When NaGdTeS (R3m) is calculated with r2SCAN+rVV10, the atomic volume is 27 Å^3/atom.
We ran r2SCAN+rVV10 on Cl12 In1 Sb1 Tl4 (No. 123) and found that its atomic volume is 27 Å^3/atom.